Calculated properties

hexagonal Ti$_{4}$PN$_{3}$ (space group P6$_{3}$/mmc, hexagonal); DFT-r2SCAN; density: 5.11 g/cm³; energy above competing phases: 54 meV/atom; cohesive energy: 6.29 eV/atom; states at Fermi level: 0.28 per eV per atom
monoclinic Li$_{4}$ZnAs$_{2}$O$_{8}$ (space group P2$_{1}$/c, monoclinic); r2SCAN+U; net magnetic moment: 0.00 μB per atom